Calculated properties

zincite (OZn), Mo replacing Zn (Mo_Zn), charge +2, spin 1, about C3v symmetry, nucleus: Zn with 4 O at 1.93 to 2.05 Å, 3.36 Å from the atom with the most spin, mean of 6 alike
functional: DD-PBE0 on HSE06 geometries
C_Q(⁶⁷Zn): 20.0 MHz
N↑ − N↓ in the atom's Voronoi cell: 0.002 electrons